bare α-Al2O3(0001), surface Al atom (bonded to 3 O, and to S of the adsorbate; 0.3 Å above the adsorbate-free surface's top heavy atom) beside intact adsorbed EtSH, coverage 0.73 per nm² by HSE06 ΔSCF on r²SCAN+rVV10 geometries (remark: its lab check passed, but had no case like this; its calibration, in a metal, may not carry over) => E_B(Al 2p3/2) (adsorbate-free surface E_vac = 0, calibrated to one experimental line) 78.37 eV
(NH2 + H)/AlN(10-10) (one Al-NH2 bond per top Al, one N-H bond per top N), surface Al atom (bonded to 4 N; 1.7 Å below the surface's top heavy atom; one of 6 alike) by r²SCAN ΔSCF on r²SCAN+rVV10 geometries (remark: its lab check passed, but had no case like this; its calibration, in a metal, may not carry over) => Al 2p3/2 core ionization energy (vacuum-level reference, calibrated using one measured peak) 77.46 eV
clean RuAl(110), surface Al atom (bonded to 6 Ru and 3 Al, and to O of the adsorbate; level with the adsorbate-free surface's top heavy atom; one of 2 alike) beside reacted SiMe3(OMe) (split into C3H9OSi (on Al and Ru) and CH3 (on Al and Ru)), adsorbed at a surface density of 1.00 × 10¹⁴ per cm² by PBEsol ΔSCF on r²SCAN+rVV10 geometries (remark: its lab check passed, but had no case like this; its calibration, in a metal, may not carry over; other products may be lower) => Al 2p3/2 core-level binding energy (CLBE, Fermi-level reference, aligned to one measured peak) 72.28 eV
clean Si(100)-p(2×2) surface with asymmetric dimers, Al atom (bonded to 2 C and Cl, and to Si of the surface) of intact adsorbed AlMe2Cl, adsorbed at a surface density of 0.85 × 10¹⁴ per cm² by r²SCAN ΔSCF on r²SCAN+rVV10 geometries (remark: its lab check passed, but had no case like this; partly dissociated, with a bond stretched by over 18%; its calibration, in a metal, may not carry over; at best metastable, as a reacted form is lower) => E_B(Al 2p3/2) (adsorbate-free surface E_vac = 0, calibrated to one experimental line) 77.99 eV
uncovered (111) face of aluminum, surface Al atom (bonded to 2 Al, and to 2 O and Cl of the adsorbate; 1.2 Å above the adsorbate-free surface's top heavy atom) beside reacted MoO2Cl2 (split into ClMo (on Al), 2 × O (on Al) and Cl (on Al)), adsorbed at a surface density of 0.91 × 10¹⁴ per cm² by r²SCAN ΔSCF on r²SCAN+rVV10 geometries (remark: its lab check passed, but had no case like this; other products may be lower) => Al 2p3/2 core-level binding energy (CLBE, Fermi-level reference, aligned to one measured peak) 73.85 eV, Al 2p3/2 core-level shift with respect to the substrate line 1.20 eV, Al 2p3/2 initial-state shift vs. the substrate line 0.57 eV, Al 2p3/2 final-state shift vs. the substrate line 0.63 eV
a-SiO2 (4.1 OH/nm²), Al atom (bonded to 4 O of the surface) of the adsorbed product of the step O-H* + (O)2AlCl* → (O)3Al* + HCl (earlier: AlCl3 monomer binds at O-H and loses Cl as HCl, then the grafted group loses Cl as HCl to another O-H), adsorbed at a surface density of 0.69 × 10¹⁴ per cm² by r²SCAN ΔSCF on r²SCAN+rVV10 geometries (remark: its lab check passed, but had no case like this; one small patch, and a learned potential made the glass; the surface is metastable, as it has a lower form; its calibration, in a metal, may not carry over; the product may have lower forms) => E_B(Al 2p3/2) (adsorbate-free surface E_vac = 0, calibrated to one experimental line) 81.18 eV
clean NiAl(110), surface Al atom (bonded to 6 Ni and 4 Al, and to C of the adsorbate; level with the adsorbate-free surface's top heavy atom) beside reacted GaEt3 (split into C4H10Ga (on Al and Ni) and C2H5 (on Al and Ni)), adsorbed at a surface density of 1.08 × 10¹⁴ per cm² by RPBE ΔSCF on r²SCAN+rVV10 geometries (remark: its lab check passed, but had no case like this; its calibration, in a metal, may not carry over; other products may be lower) => Al 2p3/2 core-level binding energy (CLBE, Fermi-level reference, aligned to one measured peak) 72.53 eV
uncovered (110) face of molybdenum, Al atom (bonded to 3 Cl, and to 2 Mo of the surface) of intact adsorbed AlCl3, adsorbed at a surface density of 0.89 × 10¹⁴ per cm² by PBEsol ΔSCF on r²SCAN+rVV10 geometries (remark: its lab check passed, but had no case like this; its calibration, in a metal, may not carry over; at best metastable, as a reacted form is lower) => Al 2p3/2 core-level binding energy (CLBE, Fermi-level reference, aligned to one measured peak) 73.60 eV